DFT results

Formula, Space group, System, expt., Functional, Calculated band-gap energy [eV]
Zn₃PbSe₄, Pm-3m, -, -, TASK, 0.00
rammelsbergite (NiAs₂), Pnnm, "(100) facet, 7.1 Å thin film", "bulk NiAs2 (β, rammelsbergite, marcasite type, Pnnm): band gap = 0.05 eV (ceramic, approximate thermal gap from 400-500 K data, sintered sample, resistivity versus temperature)", LDA, 0.00